Compound & Symmetry & Method & Result \\
\hline
C$_2$H$_3$K$_2$O$_5$P & P2$_1$/c, monoclinic & r²SCAN+rVV10 & electrons per atom (filled shells, K 3p) 6.0; band centre from the valence band top (filled shells, K 3p) -11.14 eV; electrons per atom (filled shells, H 1s) 0.5; band centre from the valence band top (filled shells, H 1s) -5.19 eV; electrons per atom (filled shells, C 2p) 2.5; band centre from the valence band top (filled shells, C 2p) -4.47 eV \\
Ir$_2$MnHf$_4$ & R$\bar{3}$m, rhombohedral & DFT (r2SCAN) & electrons per atom (filled shells, Hf 5d) 3.0; band centre from the Fermi level (filled shells, Hf 5d) -2.58 eV; electrons per atom (filled shells, Mn 3d) 6.1; band centre from the Fermi level (filled shells, Mn 3d) -1.04 eV; electrons per atom (filled shells, Ir 5d) 7.9; band centre from the Fermi level (filled shells, Ir 5d) -3.65 eV \\
Zr2MnGe2 & C2/m & DFT (r2SCAN) & electrons per atom (filled shells, Zr 4d) 3.1; band centre from the Fermi level (filled shells, Zr 4d) -2.05 eV; electrons per atom (filled shells, Mn 3d) 5.7; band centre from the Fermi level (filled shells, Mn 3d) -2.70 eV; electrons per atom (filled shells, Ge 4s) 1.3; band centre from the Fermi level (filled shells, Ge 4s) -9.41 eV \\
C$_{12}$H$_{12}$GdNaO$_{12}$ & C222$_1$, orthorhombic & r²SCAN+rVV10 & electrons per atom (filled shells, C 2p) 2.4; band centre from the valence band top (filled shells, C 2p) -4.93 eV; electrons per atom (filled shells, O 2p) 4.8; band centre from the valence band top (filled shells, O 2p) -3.42 eV \\
Ga$_4$CaSr$_2$ & Immm, orthorhombic & DFT (r2SCAN) & electrons per atom (filled shells, Ga 4s) 1.2; band centre from the Fermi level (filled shells, Ga 4s) -6.16 eV; electrons per atom (filled shells, Ga 4p) 2.7; band centre from the Fermi level (filled shells, Ga 4p) -1.85 eV \\
TiBeKTe$_3$ & P2$_1$/m, monoclinic & r²SCAN+rVV10 & electrons per atom (filled shells, Te 5p) 4.6; band centre from the Fermi level (filled shells, Te 5p) -2.90 eV \\
Ga$_{12}$NiLa$_4$ & Im$\bar{3}$m, cubic & DFT (r2SCAN) & electrons per atom (filled shells, La 5d) 2.5; band centre from the Fermi level (filled shells, La 5d) -2.51 eV; electrons per atom (filled shells, La 4f) 0.2; band centre from the Fermi level (filled shells, La 4f) -1.48 eV; electrons per atom (filled shells, Ni 3d) 8.8; band centre from the Fermi level (filled shells, Ni 3d) -1.83 eV \\
C15H20N2O3 & Cc & r²SCAN+rVV10 & electrons per atom (filled shells, N 2p) 3.2; band centre from the valence band top (filled shells, N 2p) -5.44 eV \\